- Nb2AlW12 (space group No. 87): TASK DOS within ~0.4 eV of EF 0.528 states/eV per atom
- ordered AuAl0.5Ga0.5Se2 (space group No. 82): rSCAN (remark: doubtful: the gap is so narrow that the bands may be crossed or inverted) theoretical direct gap Eg,dir 0.133 eV
- ZrTi3Si2 (space group Fmm2): r2SCAN-L DOS within ~0.2 eV of EF 0.529 states/eV per atom
- AgAuS (space group No. 1), P1-ordered, unlike-pair fraction 62%: r2SCAN+D3(BJ) formation energy -0.11 eV per atom